Calculated properties

We ran HSE06 on r2SCAN geometries on an extra Mo atom in amorphous La2O3 (charge +3, Fermi level at mid-gap, mean over cells' lowest sites) (remark: not checked against measurements; a learned potential made the glass; the glass settled further in some cells; this method may prefer other sites) and found that its formation energy with μ_Mo set to the energy of an isolated Mo atom is -5.48 eV.
When one NH3 molecule in amorphous SiOCN with 11% H (modelled as Si40O40N18C10H14) (at one cell's lowest site, centred 2.18 Å from the nearest atom of the undisturbed glass, closest contact N to H 2.12 Å) is calculated with r2SCAN on r2SCAN+rVV10 geometries (remark: not checked against measurements; the glass is a bond-switching model), the energy of solution from the gas phase (negative if energetically favourable) is -0.43 eV.
When B bound to the Al vacancy in Ti₂AlC in P6₃/mmc, No. 194 (B next to 4 Al and 4 Ti, including the vacancy's formation, B taken from α-rhombohedral B, removed Al referred to the pure element) is calculated with RPBE on rescaled r2SCAN geometries (remark: not checked against measurements), the heat of solution without zero-point correction is 2.35 eV.
We ran r2SCAN on interstitial Ti (Tiᵢ) in TaC in Fm-3m, No. 225 (remark: not checked against measurements) and found that its heat of solution of Ti from bulk titanium is 8.90 eV.
When one CH4 molecule in silicon (amorphous, hydrogenated, 10 at.% H, cell formula H₁₂Si₁₀₈) (at one cell's lowest site, centred 2.53 Å from the nearest atom of the undisturbed glass, closest contact H to H 2.21 Å) is calculated with PBE0-D3(BJ) on r2SCAN+rVV10 geometries (remark: not checked against measurements; a learned potential made the glass), the energy of solution from the gas phase (negative if energetically favourable) is -0.37 eV.
When an extra Ru atom in amorphous SiBCN with 8% H (charge -1, Fermi level at mid-gap, mean over cells' lowest sites) is calculated with r2SCAN+rVV10 on r2SCAN geometries (remark: not checked against measurements; the glass is a bond-switching model; the guest binds to a flaw of the glass in some cells; the glass settled further in some cells), the heat of solution relative to bulk Ru is 1.52 eV and the formation energy with μ_Ru set to the energy of an isolated Ru atom is -5.15 eV.
When one H2O molecule in amorphous Sc2O3 (at one cell's lowest site, centred 2.3 Å from the nearest atom of the undisturbed glass, closest contact H to O 1.46 Å) is calculated with rev-vdW-DF2 on r2SCAN+rVV10 geometries (remark: not checked against measurements; a learned potential made the glass; for the intact gas, which may also react with the glass), the energy of solution from the gas phase (negative if energetically favourable) is -0.54 eV.
We ran r2SCAN on Ge on N's site in Ti2N in P42/mnm (rich limits set by the pure elements or spontaneous vacancies, ignoring other compounds) (remark: not checked against measurements) and found that its solution energy of Ge under Ti-rich conditions, relative to bulk Ge is 1.63 eV and its solution energy of Ge under N-rich conditions, relative to bulk Ge is 6.04 eV.
We ran r2SCAN on r2SCAN+rVV10 geometries on one N2 molecule in OSG network (SiCOH) of composition Si₃₂C₁₆O₄₈H₃₂ whose bridging units are 25% CH₂ (at one cell's lowest site, centred 3.03 Å from the nearest atom of the undisturbed glass, closest contact N to H 2.81 Å) (remark: not checked against measurements; the glass is a bond-switching model) and found that its energy of solution from the gas phase (negative if energetically favourable) is -0.06 eV.
We ran r2SCAN+rVV10 on r2SCAN geometries on Ba dissolved interstitially in amorphous silicon nitride SiN:H with 20% H (charge +2, Fermi level at mid-gap, mean over cells' lowest sites) (remark: not checked against measurements; the glass is a bond-switching model; the guest binds to a flaw of the glass in some cells) and found that its heat of solution relative to bulk Ba is -1.94 eV and its formation energy with μ_Ba set to the energy of an isolated Ba atom is -4.14 eV.
When Ru-site Au (Au_Ru) in RuAl in Pm-3m, No. 221 (rich limits set by the pure elements or spontaneous vacancies, ignoring other compounds) is calculated with r2SCAN (remark: not checked against measurements), the solution energy of Au under Ru-rich conditions, relative to bulk Au is -0.23 eV and the solution energy of Au under Al-rich conditions, relative to bulk Au is -1.65 eV.
When Rh_i in amorphous Ta₃₆Si₁₄N₅₀ (relaxed from the largest voids, mean over sites) is calculated with r2SCAN (remark: not checked against measurements; a learned potential made the glass; the glass settled further at some sites), the heat of solution relative to bulk Rh is -0.17 eV.
When Sc-site Li (Li_Sc) in Al₃Sc in Pm-3m, No. 221 (rich limits set by the pure elements or spontaneous vacancies, ignoring other compounds) is calculated with optB86b-vdW on r2SCAN geometries (remark: not checked against measurements), the solution energy of Li under Al-rich conditions, relative to bulk Li is -0.32 eV and the solution energy of Li under Sc-rich conditions, relative to bulk Li is 1.59 eV.
We ran DD-PBE0 on r2SCAN geometries on an extra Sb atom in amorphous Al2O3 (charge +2, Fermi level at mid-gap, mean over cells' lowest sites) (remark: not checked against measurements; a learned potential made the glass) and found that its formation energy with μ_Sb set to the energy of an isolated Sb atom is 0.10 eV.
When one CO2 molecule in organosilicate glass (SiCOH) with one methyl group to three Si (modelled as Si30C10O55H30) (at one cell's lowest site, centred 2.32 Å from the nearest atom of the undisturbed glass, closest contact O to H 2.48 Å) is calculated with r2SCAN+rVV10 (remark: not checked against measurements; the glass is a bond-switching model), the energy of solution from the gas phase (negative if energetically favourable) is -0.46 eV and the zero-point vibrational energy (ZPVE) correction to the solution energy is 0.03 eV.
We ran PBEsol on rescaled r2SCAN geometries on F bound to the Ti vacancy in TiAl₃ in I4/mmm, No. 139 (F next to 3 Al, including the vacancy's formation, F taken from HF with release of H2, removed Ti referred to the pure element) (remark: not checked against measurements) and found that its heat of solution without zero-point correction is 2.46 eV and its E_sol incl. r2SCAN ZPE is 2.39 eV.
When an extra Ru atom in hydrogenated amorphous silicon nitride (SiN:H) with 20% H (charge -1, Fermi level at mid-gap, mean over cells' lowest sites) is calculated with r2SCAN (remark: not checked against measurements; the glass is a bond-switching model; the glass settled further in some cells), the heat of solution relative to bulk Ru is 2.30 eV and the formation energy with μ_Ru set to the energy of an isolated Ru atom is -3.97 eV.
When H bound to the N vacancy in TaN in P-62m, No. 189 (H next to 5 Ta and 2 N, including the vacancy's formation, H taken from H2 gas, removed N referred to the pure element) is calculated with r2SCAN (remark: not checked against measurements), the heat of solution without zero-point correction is 3.88 eV and the E_sol (with ZPE) is 3.92 eV.
We ran RPBE on rescaled r2SCAN geometries on S bound to the Si vacancy in NiSi in Pnma, No. 62 (S next to 6 Ni and 2 Si, including the vacancy's formation, S taken from S2 gas, removed Si referred to the pure element) (remark: not checked against measurements) and found that its heat of solution without zero-point correction is 0.79 eV and its E_sol incl. r2SCAN ZPE is 0.82 eV.
When Si-site Ti (Ti_Si) in TaSi₂ in P6₂22, No. 180 (rich limits set by the pure elements or spontaneous vacancies, ignoring other compounds) is calculated with PBEsol on r2SCAN geometries (remark: not checked against measurements), the solution energy of Ti under Ta-rich conditions, relative to bulk Ti is 0.23 eV and the solution energy of Ti under Si-rich conditions, relative to bulk Ti is 1.10 eV.
We ran r2SCAN on Co-site Mg (Mg_Co) in CoSi₂ in Fm-3m, No. 225 (rich limits set by the pure elements or spontaneous vacancies, ignoring other compounds) (remark: not checked against measurements) and found that its solution energy of Mg under Co-rich conditions, relative to bulk Mg is 3.60 eV and its solution energy of Mg under Si-rich conditions, relative to bulk Mg is 2.37 eV.
When Ta on Si's site in WSi2 in I4/mmm is calculated with PBEsol on r2SCAN geometries (remark: not checked against measurements; may not be converged with the cell's size), the defect formation energy of dissolved Ta, chemical potentials fixed by bulk Ta and bulk Si is 2.79 eV.
We ran optB86b-vdW on r2SCAN geometries on Ti-site Zn (Zn_Ti) in TiN in Fm-3m, No. 225 (rich limits set by the pure elements or spontaneous vacancies, ignoring other compounds) (remark: not checked against measurements) and found that its solution energy of Zn under Ti-rich conditions, relative to bulk Zn is 3.21 eV and its solution energy of Zn under N-rich conditions, relative to bulk Zn is 0.70 eV.
When Zr-site W (W_Zr) in ZrN in Fm-3m, No. 225 (rich limits set by the pure elements or spontaneous vacancies, ignoring other compounds) is calculated with PBEsol on r2SCAN geometries (remark: not checked against measurements), the solution energy of W under Zr-rich conditions, relative to bulk W is 3.31 eV and the solution energy of W under N-rich conditions, relative to bulk W is 0.34 eV.
We ran PBEsol on r2SCAN geometries on Sb_i in a-SiCN:H ([H] = 39 at.%) (charge -1, Fermi level at mid-gap, mean over cells' lowest sites) (remark: not checked against measurements; the glass is a bond-switching model) and found that its heat of solution relative to bulk Sb is 1.59 eV and its formation energy with μ_Sb set to the energy of an isolated Sb atom is -1.51 eV.
We ran optB86b-vdW on r2SCAN geometries on P-site Cu (Cu_P) in MoP in P-6m2, No. 187 (rich limits set by the pure elements or spontaneous vacancies, ignoring other compounds) (remark: not checked against measurements) and found that its solution energy of Cu under Mo-rich conditions, relative to bulk Cu is 1.16 eV and its solution energy of Cu under P-rich conditions, relative to bulk Cu is 2.53 eV.
When one H2 molecule in low-k organosilicate glass (SiCOH) with a 2:3 CH3:Si ratio (Si₂₇C₁₈O₄₅H₅₄ supercell) (at one cell's lowest site, centred 2.69 Å from the nearest atom of the undisturbed glass, closest contact H to H 2.53 Å) is calculated with PBE0-D3(BJ) on r2SCAN+rVV10 geometries (remark: not checked against measurements; the glass is a bond-switching model), the energy of solution from the gas phase (negative if energetically favourable) is -0.13 eV.
When one CH4 molecule in a-SiCN:H (39 at.% H, Si₃₆N₂₂C₂₈H₅₄) (at one cell's lowest site, centred 2.66 Å from the nearest atom of the undisturbed glass, closest contact H to H 2.36 Å) is calculated with PBE0-D3(BJ) on r2SCAN+rVV10 geometries (remark: not checked against measurements; the glass is a bond-switching model), the energy of solution from the gas phase (negative if energetically favourable) is -0.30 eV.
When an interstitial Ru impurity in carbon-doped silicon oxide (SiCOH) with 2 CH3 per 3 Si (charge +2, Fermi level at mid-gap, mean over cells' lowest sites) is calculated with HSE06 on r2SCAN geometries (remark: not checked against measurements; the glass is a bond-switching model), the formation energy with μ_Ru set to the energy of an isolated Ru atom is 0.72 eV.
When H bound to the C vacancy in Ta₂C in P-3m1, No. 164 (H next to 6 Ta, including the vacancy's formation, H taken from H2 gas, removed C referred to the pure element) is calculated with RPBE on rescaled r2SCAN geometries (remark: not checked against measurements), the heat of solution without zero-point correction is 2.84 eV and the E_sol incl. r2SCAN ZPE is 2.82 eV.
We ran HSE06 on r2SCAN geometries on an extra cesium atom in fluorosilicate glass (SiOF) with F content of 7% (charge +1, Fermi level at mid-gap, mean over cells' lowest sites) (remark: not checked against measurements; the glass is a bond-switching model) and found that its formation energy with μ_Cs set to the energy of an isolated Cs atom is -3.54 eV.
When O bound to the Al vacancy in PtAl₂ in Fm-3m, No. 225 (O next to 3 Al, one Pt atom moved from its own site to a site of Al, including the vacancy's formation, O taken from O2 gas, removed Al referred to the pure element) is calculated with r2SCAN+rVV10 on rescaled r2SCAN geometries (remark: not checked against measurements), the heat of solution without zero-point correction is -0.30 eV and the E_sol incl. r2SCAN ZPE is -0.28 eV.